Calculated properties

BEEF-vdW, on RPBE's structures predicts that the (110) surface plane of tetragonal intermetallic Fe5Co4 (I4/mmm) has an adsorption energy of O by BEEF-vdW of -0.77 eV.